| compound | symmetry | functional | remark | ΔHf [eV per atom] |
|---|---|---|---|---|
| MgGeP2 | P3m1 | AM05 | - | -0.10 |
| HgZnTe2 | P3m1, No. 156 | PET-OMAD-S (machine-learned potential) | - | -0.25 |
| In2AlAs3 | P-3m1, No. 164 | PBEsol | - | -0.11 |
| TaMo3 | Cmmm, No. 65 | PET-OMAD-S (machine-learned potential) | - | -0.05 |
| ScInGaN3 | P3m1 | PW91 | doubtful: it includes the strain energy of another functional's geometry | -0.52 |
| TiWN | P4/nmm, No. 129 | PBE | - | -0.26 |
| Ta3MoC2 | P3m1, No. 156 | RPBE | - | -0.53 |
| Al3PAs2 | I-4m2, No. 119 | LDA | - | -0.51 |